DFT results

At the HSE06 level, the Pd$_{Si}$ defect in β-Si$_3$N$_4$ (charge -3, spin 1/2, about C1 symmetry, nucleus: N with 3 Si at 1.72 to 1.77 Å, 3.14 Å from the atom with the most spin) shows a ¹⁴N HFC principal value A$_{ii}$ (lowest in magnitude) of 3.76 MHz, a ¹⁴N A-tensor eigenvalue of intermediate magnitude of 3.79 MHz, a principal ¹⁴N hyperfine coupling constant of largest magnitude of 6.83 MHz and a part of the ¹⁴N hyperfine constant a$_{iso}$ due to core-electron spin polarization of -0.83 MHz. At the HSE06 level, Hf$_{Al}$–Y$_{Al}$ in wurtzite AlN (space group P6$_3$mc, no. 186) (charge -1, spin 1, about Cs symmetry, nucleus: N with 2 Al at 1.80 Å, 1 Hf at 2.12 Å and 1 Y at 2.20 Å, 2.12 Å from the atom with the most spin) shows a ¹⁴N HFC principal value A$_{ii}$ (lowest in magnitude) of 0.19 MHz, a ¹⁴N A-tensor eigenvalue of intermediate magnitude of 0.45 MHz, a principal ¹⁴N hyperfine coupling constant of largest magnitude of -2.61 MHz and a part of the ¹⁴N hyperfine constant a$_{iso}$ due to core-electron spin polarization of -0.95 MHz. According to HSE06, Cl on O's site next to N on O's site in alpha-Al2O3 (space group R-3c) (charge +1, spin 1/2, about C1 symmetry, nucleus: N with 4 Al at 1.91 to 2.02 Å, part of the defect and with the most spin) has a ¹⁴N HFC principal value A$_{ii}$ (lowest in magnitude) of -16.2 MHz, a ¹⁴N A-tensor eigenvalue of intermediate magnitude of -16.4 MHz, a principal ¹⁴N hyperfine coupling constant of largest magnitude of 99.7 MHz and a part of the ¹⁴N hyperfine constant a$_{iso}$ due to core-electron spin polarization of -38.0 MHz.